crystal, case, functional, remark, Ru–H separation at the saddle point for the bond that forms [Å], Ru–C separation at the saddle point for the bond that breaks [Å], TS imaginary frequency (lower bound) [1/cm]
"methylated amorphous SiO2 (a model of SiOCH), with 2.8 Si-CH3 and 1.4 OH per nm², carrying the product of O-H* + Ru(dmbd)(CO)3 → O-Ru(CO)3(dmbd·H)*", "reaction Ru(CO)3(dmbd·H)* + H2 → Ru(CO)2(dmbd·H)(H2)* + CO, lateral cell area: 1.45 nm²", r2SCAN+rVV10, one patch of a glass that a learned potential made; the saddle may be that of another motion; the slab may have a lower form, 2.80, 3.76, 93